Calculated properties

Within PBEsol, Sc3Pd2 (space group P4/mbm) is found to have a formation energy from the elements of -0.70 eV atom⁻¹.
NaTmS2 (space group R-3m) was studied in PBEsol, where its formation energy from the elements equals -1.70 eV atom⁻¹.
Within r2SCAN, Nb4BSi (space group P4/mcc) is found to have a formation energy from the elements of -0.61 eV atom⁻¹.
Within vdW-DF2, Sb2AsSe2 (space group C2/m) (remark: doubtful: it includes the strain energy of another functional's geometry) is found to have a formation energy from the elements of -0.06 eV atom⁻¹.
Zr12Ir2Te3Se (space group P-6) was studied in PBEsol, where its formation energy from the elements equals -0.78 eV atom⁻¹.
Within HSE06+D3(BJ), TiSnSe4 (space group C2/m) (remark: doubtful: it includes the strain energy of another functional's geometry) is found to have a formation energy from the elements of -0.73 eV atom⁻¹.
Cd4PdPtCu6 (space group R-3m) was studied in PBEsol, where its formation energy from the elements equals -0.11 eV atom⁻¹.
melilite-type Ba2MgSi2O7 was studied in SevenNet-0 (machine-learned potential), where its formation energy from the elements equals -3.01 eV atom⁻¹.
Fe3Co2PtNi6 (space group P3m1) was studied in HSE06 (remark: doubtful: the cell isn't fully relaxed), where its formation energy from the elements equals -0.12 eV atom⁻¹.
Within SG4, SrMgCu2Ga2 (space group P-3m1) (remark: doubtful: it includes the strain energy of another functional's geometry) is found to have a formation energy from the elements of -0.29 eV atom⁻¹.
Ti2Pd5 (space group C2/c) was studied in PBEsol, where its formation energy from the elements equals -0.58 eV atom⁻¹.
Au2Ag3Zn6 (space group C2/m) was studied in HSE06 (remark: doubtful: it includes the strain energy of another functional's geometry), where its formation energy from the elements equals -0.04 eV atom⁻¹.
Within HSE06, YIrGe (space group Pnma) (remark: doubtful: it includes the strain energy of another functional's geometry) is found to have a formation energy from the elements of -1.10 eV atom⁻¹.
TaCo2Al5 (space group I4/mmm) was studied in r2SCAN+rVV10, where its formation energy from the elements equals -0.43 eV atom⁻¹.
W4Co8Ni3Pt (space group I4/mmm) was studied in r2SCAN, where its formation energy from the elements equals 0.11 eV atom⁻¹.
Within PBEsol, Rh4CuNiAl6 (space group C2/m) is found to have a formation energy from the elements of -0.85 eV atom⁻¹.
Within HSE06, Nb3V2W3 (space group Cmmm) is found to have a formation energy from the elements of -0.01 eV atom⁻¹.
HfZr5Si3 (space group Amm2) was studied in PBEsol, where its formation energy from the elements equals -0.78 eV atom⁻¹.
Ag2Cu7 (space group Immm) was studied in MACE-MPA-0 (machine-learned potential), where its formation energy from the elements equals 0.05 eV atom⁻¹.
Y5ScSiSe3S2 (space group Cm) was studied in LDA (remark: doubtful: it includes the strain energy of another functional's geometry), where its formation energy from the elements equals -1.93 eV atom⁻¹.
Tl2InTiCl6 (space group R-3) was studied in vdW-DF, where its formation energy from the elements equals -1.67 eV atom⁻¹.
Mg2Au2Ag3 (space group C2/m) was studied in r2SCAN, where its formation energy from the elements equals -0.30 eV atom⁻¹.
Within PBEsol, TiTa2Nb2C4 (space group Cm) is found to have a formation energy from the elements of -0.74 eV atom⁻¹.
Cu5AuAg2In6Sn2 (space group Fmm2) was studied in r2SCAN, where its formation energy from the elements equals 0.02 eV atom⁻¹.
Within r2SCAN, La8Au6LiCu (space group Fmm2) is found to have a formation energy from the elements of -0.69 eV atom⁻¹.
Pb6Sn2Te3S5 (space group Cm) was studied in r2SCAN, where its formation energy from the elements equals -0.51 eV atom⁻¹.
CuCdGaS3 (space group Cm) was studied in PET-OMat-S (machine-learned potential), where its formation energy from the elements equals -0.58 eV atom⁻¹.
Cr4CP3 (space group C2) was studied in MACE-MPA-0 (machine-learned potential), where its formation energy from the elements equals -0.08 eV atom⁻¹.
Within PET-OMat-S (machine-learned potential), Nb2Ru3Al (space group P4/mmm) is found to have a formation energy from the elements of -0.43 eV atom⁻¹.
Within HSE06, Sr2Si3 (space group Cmcm) (remark: doubtful: it includes the strain energy of another functional's geometry) is found to have a formation energy from the elements of -0.37 eV atom⁻¹.
MgLaNi2Ga2 (space group P-3m1) was studied in PET-OMat-S (machine-learned potential), where its formation energy from the elements equals -0.48 eV atom⁻¹.
Na2ZnCuF6 (space group Amm2) was studied in PBEsol, where its formation energy from the elements equals -2.24 eV atom⁻¹.